## GaFe4V3 in Im-3m, double counting: fixed, bands: pbesol, kelvin: 600
PBEsol+DMFT at 600 K with a fixed double counting, paramagnetic results
charge gap of the paramagnetic DMFT solution: 0.0 eV
DFT+DMFT mass enhancement factor: 1.81
linear specific-heat coefficient γ (DMFT, per f.u.): 56.2 mJ/(mol K²)
largest dynamically screened local magnetic moment along a single axis in the paramagnetic phase (DMFT): 0.63 Bohr magnetons
largest DMFT instantaneous local moment m_inst along the spin quantisation axis: 1.89 Bohr magnetons

## AlNbMn2 in Fm-3m, (1 1 1) surface
DFT (r2SCAN) results
surface energy: 2.2 J/m²

## In2LiSi2N5 in Cmc2_1
DFT (r2SCAN) results
ΔHf: -0.8 eV per atom

## V2ZrO6 in Cm
r2SCAN+U results
calculated VBM–CBM gap: 1.2 eV

## Fe2SiO3Se in Pbcm
r2SCAN+rVV10 results
theoretical density: 4.71 g/cm3
energy relative to the most stable decomposition products: 125 meV atom⁻¹
cohesive energy: 5.42 eV per atom

## BiPt2KFr3Sb3 in P2_1/m, (0 0 1) surface
r2SCAN+rVV10 results
surface energy: 0.2 J/m²

## MoN4 in P312
DFT (r2SCAN) results
ΔHf: 0.2 eV per atom

## RbHg2Cd2As3 in Pmmm
r2SCAN+rVV10 results
ΔHf: -0.2 eV per atom

## Co2NiPt in P4/mmm
DFT (r2SCAN) results
volume per atom: 12 Å3/atom

## Sn7Tl5LiCs6 in P1
DFT (r2SCAN) results
theoretical density: 5.68 g/cm3
energy relative to the most stable decomposition products: 50 meV atom⁻¹
cohesive energy: 2.29 eV per atom

## PtRhCo6 in P-6m2, (0001) surface
DFT (r2SCAN) results
surface energy: 2.1 J/m²

## ZrAl2NiN4 in R3m
DFT (r2SCAN) results
theoretical density: 5.01 g/cm3
energy relative to the most stable decomposition products: 145 meV atom⁻¹
cohesive energy: 5.78 eV per atom

## FeThN2 in P4/mmm
DFT (r2SCAN) results
ΔHf: -1.2 eV per atom

## Ga6Fe6Dy in Immm
DFT (r2SCAN) results
remark: 4f moments left out
largest site-resolved magnetic moment: 2.45 Bohr magnetons
magnetization: 0.83 T
unsigned degree of spin polarisation at EF: 47 %
energy gain of the FM state over the most stable alternative spin configuration: 28 meV per magnetic atom

## PdCoSrP2 in C2/m
DFT (r2SCAN) results
remark: the magnetic order is undecided
total magnetic moment per atom: 0.0 μB per atom

## SnSbTe in P-3m1
r2SCAN+rVV10 results
bulk modulus: 30 GPa

## Fe3Sb7O14Br2 in R3
r2SCAN+U+rVV10 results
theoretical density: 4.93 g/cm3
energy relative to the most stable decomposition products: 189 meV atom⁻¹

## BeYbCl4 in Pnna
hybrid DFT (HSE06) results
total magnetic moment per atom: 0.0 μB per atom

## TiGe2N4 in Imma
DFT (r2SCAN) results
volume per atom: 10 Å3/atom

## PtNi2CoFe2 in P4/mmm
DFT (r2SCAN) results
theoretical density: 11.11 g/cm3
energy relative to the most stable decomposition products: 135 meV atom⁻¹
cohesive energy: 4.94 eV per atom
density of states at the Fermi level: 0.85 per eV per atom

## Zn2IrSb in Cmc2_1
r2SCAN+rVV10 results
ΔHf: -0.2 eV per atom

## SnFe9 in P4/mmm, double counting: fixed, bands: pbesol, kelvin: 600
PBEsol+DMFT at 600 K with a fixed double counting results
minimum of the magnetic-ion character at the VBM and at the CBM (DMFT, 0 if gapless or if the gap is set by a wide band): 0.00 %
average long-lived magnetic moment of the Fe atoms from DMFT: 1.86 Bohr magnetons

## Sn2Cr13Ni9Be8O40 in P-1
DFT (r2SCAN) results
volume per atom: 10 Å3/atom

## ZnRe3Zr2 in R-3m
DFT (r2SCAN) results
shear modulus G: 92 GPa
Young's modulus (Y): 242 GPa